DFT results

PET-OMat-S (machine-learned potential) predicts that a neutral Ni vacancy in Rh2NiAl3 in P4/mmm (24-atom cell, from the pure elements) has a defect formation energy of 1.20 eV.
DFT (r2SCAN) gives the neutral point defect $\mathrm{Mo_{i}}$ in Ge$_3$Mo$_2$ in #12 (30-atom cell, Mo-rich) a defect formation energy of 0.32 eV.
DFT (r2SCAN) gives the neutral point defect $\mathrm{v_{Al}}$ in Al$_2$NiRu$_4$Ti in #166 (32-atom cell, from the pure elements) a defect formation energy of 4.97 eV.
hybrid DFT (HSE06) gives the neutral point defect $\mathrm{v_{O}}$ (site 2 of 3) in FO$_3$PSr in #14 (24-atom cell, from the pure elements) (remark: doubtful: it includes the strain energy of another functional's geometry) a defect formation energy of 4.60 eV.